DFT results

Within HSE12, CdPb4SeS2Te2 (C2/m, No. 12) (remark: doubtful: it includes the strain energy of another functional's geometry) is found to have a mixing enthalpy with respect to R-3m Pb4CdSe3Te2 and R-3m Pb4CdS3Te2 of -0.027 meV atom⁻¹.